wurtzite GaN, Si replacing Ga adjacent to Li replacing Ga, charge -1, atom: Si with 4 N at 1.72 to 1.80 Å, part of the defect | PBEsol ΔSCF on r2SCAN geometries (remark: such values missed their lab check; the frozen core may make Si's shifts 10 to 20% too large) | core-level Si 2p binding-energy shift (relative to Si on Ga's site at charge +1) -0.99 eV
freestanding (100)-oriented Hf0.5Zr0.5O2 thin film 6 cation layers thick, cut from the ferroelectric orthorhombic Pca2_1 phase, polar axis c, Hf and Zr in alternating planes, 1×2 cell, bare, doped with 2 Nd for Hf and 1 O vacancy per 51 Å² cell, dopants in the outermost cation layer at the face with the lower vacuum level before doping | one-shot HSE06 on r2SCAN+rVV10 orbitals and geometries (remark: the same calculation in r2SCAN+rVV10 missed its lab check; the doped film is only metastable; the doped film is only metastable with the dopants in the middle) | segregation energy from the film's middle (negative if favorable) -0.862 eV per Nd
H-covered Ge(111), reaction H* + H* → H2(g) (recombinative desorption) at two neighbouring top atoms (Ge-H and Sn-H), surface cell area 1.25 nm² | transition-state theory on HSE06-D3(BJ)//r2SCAN+rVV10 (remark: r2SCAN+rVV10 missed its lab check on barriers) | log10 of the rate constant of crossing the barrier in s⁻¹ (300 °C) -0.3 | log10 of the rate constant of crossing the barrier in s⁻¹ (400 °C) 1.7 | log10 of the rate constant of crossing the barrier in s⁻¹ (500 °C) 3.2
pristine (0001) facet of Co, ordered monolayer of the phosphonic acid C18H39O3P (R-PO(OH)2 → RPO3H* + ½ H2, R = octadecyl), areal density 3.17 nm⁻², 1-molecule supercell | optB88-vdW on rev-vdW-DF2 geometries (remark: this kind of calculation missed its lab check; such changes were mostly too negative; noisy by about 0.05 eV) | change in work function on coating -1.04 eV
aluminum arsenide AlAs in F-43m, As PKA, 144-atom simulation box at 0 K, one trajectory at recoil energy 29.7 eV, 4 bonded Al neighbours, knock-on along [-0.2 -1 -0.57] at 29° to the direction towards one of them, Al atom 2.1 Å forward along the recoil axis and 1.2 Å off it | HSE06 on r2SCAN geometries (remark: not checked against measurements) | energy stored in the relaxed damage 11.13 eV
reaction Ta(NH2)Cp2* → TaCp2(NH)* + H* on N-terminated ε-TaN(10-11) | harmonic transition-state theory on optB88-vdW//rev-vdW-DF2 (remark: the same calculation in rev-vdW-DF2 missed its lab check on barriers) | log10 of the forward rate constant in s⁻¹ (200 °C) 2.6 | log10 of the forward rate constant in s⁻¹ (300 °C) 4.6 | log10 of the forward rate constant in s⁻¹ (400 °C) 6.0 | log10 of the backward rate constant in s⁻¹ (300 °C, per site at unit coverages) -6.5
4H-SiC, Ru interstitial, total magnetic moment 1 μB for q = +1 and 0 μB for q = 0, metastable configuration at q = +1 | DD-r2SCAN (remark: one charge is never the lowest (negative U)) | transition level above valence band (+1/0) 1.67 eV | transition level below conduction band (+1/0) 1.83 eV
transition state of the gas-phase oxidative addition Rh(C2H4)(acac) + CH3OH → RhH(C2H4)(CH3O)(acac), singlet path; acac: acetylacetonate | ωB97X-D3(BJ) | O-H distance (breaking bond) 1.53 Å | O-H Mayer bond order (breaking bond) 0.26 | Rh-O distance (forming bond) 2.02 Å | Rh-O Mayer bond order (forming bond) 0.57 | Rh-H distance (forming bond) 1.52 Å | Rh-H Mayer bond order (forming bond) 0.73